Within r2SCAN+U, H1 Mn1 O3 P1 (P21/c) is found to have a hole effective mass at 16 degrees from the direction perpendicular to the ab plane of 14 m_e.
BaCaB2O5 (P21/c) was studied in r²SCAN, where its ⟨V_Bader⟩(Ba) equals 24.7 Å³, its ⟨V_Bader⟩(Ca) equals 12.0 Å³, its ⟨V_Bader⟩(B) equals 1.7 Å³ and its ⟨V_Bader⟩(O) equals 16.7 Å³.
Within HSE06, Cs1 H6 In1 Ru1 (P312) is found to have a theoretical band gap Eg of 3.3 eV.
Within r2SCAN+rVV10, Ca1 Te3 Y2 (Immm) is found to have a Bader partial charge averaged over Ca sites of 1.40 e, a Bader partial charge averaged over Y sites of 1.66 e and a Bader partial charge averaged over Te sites of -1.57 e.
Within r2SCAN+rVV10, Cl4 F2 Tc1 Tl2 (C2/m) is found to have a per-atom electron population of the occupied Tl(6s) states of 1.9, a centre of gravity of the occupied Tl 6s states with respect to the top of the valence band of -3.03 eV, a per-atom electron population of the occupied Tl(6p) states of 0.5, a centre of gravity of the occupied Tl 6p states with respect to the top of the valence band of -3.10 eV, a per-atom electron population of the occupied Tc(4d) states of 4.9 and a centre of gravity of the occupied Tc 4d states with respect to the top of the valence band of -3.02 eV.
Am1 Ce1 Po6 (Amm2) was studied in r2SCAN+rVV10, where its volume per atom equals 34 Å³ per atom.
Within HSE06, Np1 O6 Pa1 Rb2 (P4/mmm) is found to have a theoretical smallest direct band-gap energy Eg,dir of 3.03 eV.
Within r²SCAN, Hf1 Mn4 Mo1 (F-43m) is found to have a bulk modulus of 110 GPa.